Relaxed structures from a DFT study of the reaction SiH3CH3* → CH3* + SiH3* on Co/Si-terminated CoSi(100) precovered with 8.5 Cl per nm²

They can include metastable forms and reference structures, such as a clean host or a free molecule. Learned potentials proposed many of the starting structures, and made any amorphous part.

A slab (Cl10Co48Si48), relaxed in rev-vdW-DF2 with the first 48 atoms held:
106
Lattice="12.4992 0 0 -3.1248 9.3744 0 0 0 27.5" pbc="T T F"
Co 0 2.219 6
Co 6.25 2.219 6
Co 3.125 5.344 6
Co 9.374 5.344 6
Co 0 8.469 6
Co 6.25 8.469 6
Si 0.983 0 6.055
Si 7.232 0 6.055
Si 4.107 3.125 6.055
Si 10.357 3.125 6.055
Si 0.983 6.25 6.055
Si 7.232 6.25 6.055
Si 4.687 0.58 6.874
Si 10.937 0.58 6.874
Co 2.468 1.562 6.929
Co 8.718 1.562 6.929
Si 1.562 3.704 6.874
Si 7.812 3.704 6.874
Co -0.657 4.687 6.929
Co 5.593 4.687 6.929
Si -1.562 6.829 6.874
Si 4.687 6.829 6.874
Co 2.468 7.812 6.929
Co 8.718 7.812 6.929
Co 4.687 2.468 8.21
Co 10.937 2.468 8.21
Co 1.562 5.593 8.21
Co 7.812 5.593 8.21
Co -1.562 8.718 8.21
Co 4.687 8.718 8.21
Si 0.58 1.562 8.264
Si 6.829 1.562 8.264
Si 3.704 4.687 8.264
Si 9.954 4.687 8.264
Si 0.58 7.812 8.264
Si 6.829 7.812 8.264
Co 5.344 0 9.138
Co 11.594 0 9.138
Si 3.125 0.983 9.084
Si 9.374 0.983 9.084
Co 2.219 3.125 9.138
Co 8.469 3.125 9.138
Si 0 4.107 9.084
Si 6.25 4.107 9.084
Co -0.906 6.25 9.138
Co 5.344 6.25 9.138
Si 3.125 7.232 9.084
Si 9.374 7.232 9.084
Co -0.008 2.22 10.446
Co 6.268 2.224 10.415
Co 3.147 5.338 10.4
Co 9.386 5.351 10.415
Co 0.01 8.482 10.411
Co 6.287 8.475 10.411
Si 0.978 0 10.497
Si 7.241 0.004 10.465
Si 4.112 3.101 10.491
Si 10.355 3.102 10.54
Si 0.989 6.247 10.456
Si 7.24 6.245 10.469
Si 4.699 0.564 11.321
Co 2.499 1.53 11.332
Si 1.577 3.679 11.305
Co -0.651 4.673 11.339
Co 5.591 4.659 11.312
Si -1.546 6.822 11.307
Si 4.711 6.782 11.297
Co 2.478 7.773 11.3
Si 10.945 0.577 11.355
Co 8.755 1.517 11.363
Si 7.824 3.642 11.355
Co 8.725 7.781 11.367
Co 1.636 5.617 12.526
Co 7.809 5.565 12.543
Co 4.707 8.668 12.508
Co 4.738 2.482 12.621
Co -1.546 8.701 12.581
Si 9.937 4.792 12.722
Si 0.573 7.847 12.744
Si 0.635 1.512 12.786
Si 6.857 1.523 12.768
Co 11.018 2.511 12.753
Si 3.725 4.642 12.799
Si 6.832 7.754 12.789
Co 2.255 3.016 13.42
Co 2.258 9.284 13.393
Si 6.288 4.032 13.536
Co 5.345 6.113 13.516
Co -0.828 6.169 13.477
Si 3.229 7.132 13.509
Co 8.511 9.284 13.468
Co 8.519 3.032 13.56
Si 0.183 4.127 13.551
Si 9.389 0.704 13.663
Si 9.487 7.144 13.705
Si 3.299 0.933 13.769
Cl 10.39 3.179 14.92
Cl 7.129 3.315 15.417
Cl 1.26 3.551 15.403
Cl 2.53 8.013 15.362
Cl 12.134 0.464 15.489
Cl 8.697 6.545 15.549
Cl 8.772 0.336 15.632
Cl -0.51 6.431 15.588
Cl 5.258 6.111 15.665
Cl 3.013 0.67 15.823
